Computed values

Q: What does r2SCAN meta-GGA give for PdNiSn4 intermetallic (P4/mmm)?
A: The DOS near E_F (about ±0.2 eV) is 0.385 states/eV per atom.

Q: What does r2SCAN meta-GGA give for CV2 (P-3m1) (-2.4% uniaxial strain parallel to [0001])?
A: The DOS near E_F (about ±0.2 eV) is 0.438 states/eV per atom, the average v_F is 2.405 10⁵ m/s, the ΔE vs. the undeformed cell is 9.120 meV/atom and the σ_uniaxial (tensile > 0) is -11.43 GPa.

Q: What does rVV10 give for Hf2VS2Se4 (P-3m1) (ε = +1.6% along [0001], all other strain components zero)?
A: The DOS near E_F (about ±0.2 eV) is 0.254 states/eV per atom, the spin polarization near the Fermi level is 78.20 %, the maximum spin magnetic moment on a single atom is 1.250 μB, the ΔE vs. the undeformed cell is 0.684 meV/atom and the σ_uniaxial (tensile > 0) is 0.595 GPa.

Q: What does r2SCAN meta-GGA give for Ba2Na3Se2Te2 (I4/mmm)?
A: The DOS near E_F (about ±0.2 eV) is 0.647 states/eV per atom.